Calculations on BaPd$_{2}$SnS$_{4}$ (#121) with DFT (r2SCAN) yield an electrons per atom (filled shells, Ba 5p) of 6.0, a band centre from the Fermi level (filled shells, Ba 5p) of -12.97 eV, an electrons per atom (filled shells, Pd 4d) of 9.2, a band centre from the Fermi level (filled shells, Pd 4d) of -2.45 eV, an electrons per atom (filled shells, Sn 5s) of 1.3 and a band centre from the Fermi level (filled shells, Sn 5s) of -8.64 eV.
With DFT (r2SCAN), we obtain for Fe$_{2}$Pd$_{9}$Au (#123) a site moments (Fe) of 3.56 μB.
With DFT (r2SCAN), we obtain for Ti$_{4}$CuAlC$_{2}$ (#187) a volume of 13.4 Å³ per atom.
With DFT (r2SCAN), we obtain for CrMnFeGa (#119) a permittivity at 633 nm (ε1) of -1.7 and a permittivity at 633 nm (ε2) of 29.
With DFT (r2SCAN), we obtain for Ba$_{2}$MgAg$_{6}$Al (#166) a mean Bader basin volume (Ba) of 31.2 Å³, a mean Bader basin volume (Mg) of 9.0 Å³, a mean Bader basin volume (Ag) of 29.5 Å³ and a mean Bader basin volume (Al) of 11.5 Å³.
Calculations on AsS2 (P-1) with r2SCAN+rVV10 yield an elastic constant (C11) of 28.1 GPa, an elastic constant (C12) of 7.1 GPa, an elastic constant (C13) of 7.5 GPa, an elastic constant (C22) of 20.1 GPa, an elastic constant (C23) of 10.8 GPa and an elastic constant (C33) of 60.1 GPa.
With r2SCAN+rVV10, we obtain for RbCaICl$_{2}$ (#123) a mean electron mass of 0.40 electron masses.
With DFT (r2SCAN), we obtain for TlAg$_{2}$GaS$_{4}$ (#82) a field gradient Vzz (Tl) of -3.08 ×10²¹ V/m², a field gradient's asymmetry (Tl) of 0.00, a field gradient Vzz (Ga) of 0.41 ×10²¹ V/m², a field gradient's asymmetry (Ga) of 0.00, a quadrupole coupling size (Ga) of 1.70 MHz and a highest NQR line (Ga) of 0.849 MHz.